First-principles data

Formula & Symmetry & System & Method & Remark & Result \\
\hline
LaAgZn2 & Fm-3m & - & r2SCAN+rVV10+SOC & - & density of states within about 0.4 eV of the Fermi energy 0.422 states/eV per atom \\
AgMgO6Se2 & C2/m, #12 & - & r2SCAN meta-GGA & - & density of states within about 0.4 eV of the Fermi energy 0.213 states/eV per atom \\
CoPdSb2 & P-3m1, #164 & neutral O in an interstitial position, 36-site supercell & BEEF-vdW & - & density of states within about 0.4 eV of the Fermi energy 0.576 states/eV per atom \\
C15 TaV2 & - & - & SCAN & - & density of states within about 0.4 eV of the Fermi energy 1.299 states/eV per atom \\
Co8IrNi3 & P3m1, #156 & - & r2SCAN meta-GGA & - & density of states within about 0.4 eV of the Fermi energy 0.836 states/eV per atom; spin polarization near E_F -60.32 %; maximum local spin moment 2.030 Bohr magnetons \\
C2Hf3N3Ti2 & Imm2, #44 & neutral Hf-site vacancy (site 3 of 3), 50-site supercell & DFT (PBEsol) & - & density of states within about 0.4 eV of the Fermi energy 0.240 states/eV per atom \\
Cd3SSe3Sn & Fmm2, #42 & - & HSE06 hybrid DFT & - & density of states within about 0.4 eV of the Fermi energy 0.096 states/eV per atom \\
SrAs & P-6m2 & Pb substituting for As, 6.25% Pb & DFT (PBEsol) & - & density of states within about 0.4 eV of the Fermi energy 0.237 states/eV per atom \\
C2In2TaTi3 & P3m1, #156 & Zr atom occupying a Ta lattice site, 1 of 4 replaced & HSE06 hybrid DFT & - & density of states within about 0.4 eV of the Fermi energy 0.287 states/eV per atom \\
SrFeCr2O8 & P-3m1 & neutral O vacancy (1-fold site), 36-atom cell & r2SCAN meta-GGA & doubtful: the run may have ended in a false, metastable or unconverged electronic or spin state & density of states within about 0.4 eV of the Fermi energy 0.277 states/eV per atom; spin polarization near E_F -41.31 %; total spin magnetic moment of the cell 15.03 Bohr magnetons \\
Cs4O5At & I4 & neutral Cs vacancy, 30-atom cell & r2SCAN meta-GGA & doubtful: the average over energy may be far from the value at the Fermi level itself, and can even change the other way & density of states within about 0.4 eV of the Fermi energy 0.275 states/eV per atom \\
AgAl5 & P3m1, #156 & - & r2SCAN+D4 & - & density of states within about 0.4 eV of the Fermi energy 0.343 states/eV per atom \\
Nb3PdTi4 & Pmmm, #47 & neutral Nb-site vacancy (site 2 of 2), 32-site supercell & HSE06 hybrid DFT & - & density of states within about 0.4 eV of the Fermi energy 0.986 states/eV per atom \\
gamma-N3Nb4 & I4/mmm, #139 & Co atom occupying a Nb lattice site (4-fold site), Co doping level: 12.5% & DFT (PBEsol) & - & density of states within about 0.4 eV of the Fermi energy 0.487 states/eV per atom; spin polarization near E_F -7.16 %; total spin magnetic moment of the cell 1.519 Bohr magnetons; maximum local spin moment 1.270 Bohr magnetons \\
Nb2Si2Ta & P4/mbm, #127 & neutral Nb-site vacancy, 30-site supercell & DFT (PBEsol) & - & density of states within about 0.4 eV of the Fermi energy 0.449 states/eV per atom \\
AgCu3Al3 & R3m & Sn substituting for Al (next to 3 Ag and 9 Al), 16.7% Sn & DFT-LDA & - & density of states within about 0.4 eV of the Fermi energy 0.314 states/eV per atom \\